DFT results

At the DFT-PBE level, the (010) surface of HfWO4 (space group Cmmm) (10.5 Å film) shows a γ_surf of 0.87 J/m^2. According to DFT-PBEsol, the (100) surface of TiNiSi2 (space group Pmn21) (3.8 Å film) has a γ_surf of 1.70 J/m^2. At the DFT-PBEsol level, a (11-20)-oriented surface of rhombohedral As (17.1 Å thick) (remark: doubtful: it includes the strain energy of another functional's geometry) shows a γ_surf of 0.82 J/m^2. At the DFT-PBE level, the (110) surface of Fe2CoNi (space group Pmmm) (6.2 Å film) shows a γ_surf of 2.08 J/m^2. At the r2SCAN+rVV10 level, a (100)-oriented surface of PtNiGe2 (space group Pmn2_1, No. 31) (3.6 Å thick) (remark: doubtful: it includes the strain energy of another functional's geometry) shows a γ_surf of 1.23 J/m^2. According to DFT-PBEsol, a (110)-oriented surface of WSiO4 (space group I4_1md, No. 109) (6.5 Å thick) has a γ_surf of 1.18 J/m^2. According to DFT-PBEsol, the (10-10) surface of SnPb2Si3Ge6 (space group P31m) (6.2 Å film) has a γ_surf of 0.57 J/m^2. According to DFT-PBEsol, a (11-20)-oriented surface of Li2TaSbO6 (space group R-3, No. 148) (5.2 Å thick) has a γ_surf of 1.11 J/m^2. According to optB88-vdW, a (111)-oriented surface of bcc Fe (space group Im-3m, No. 229) (6.4 Å thick) (remark: doubtful: it includes the strain energy of another functional's geometry) has a γ_surf of 3.15 J/m^2. As measured, Fe (bcc, Im-3m) has a mean surface energy of 2.1 J/m². At the DFT-PBE level, the (11-20) surface of BaGeF6 (space group R-3m) (11.2 Å film) shows a γ_surf of 0.21 J/m^2. According to DFT-PBE, a (11-20)-oriented surface of In2AsSb (space group P3m1, No. 156) (9.1 Å thick) has a γ_surf of 0.29 J/m^2. At the DFT-r2SCAN level, a (100)-oriented surface of Cd5SSe4 (space group Imm2, No. 44) (4.3 Å thick) shows a γ_surf of 0.32 J/m^2.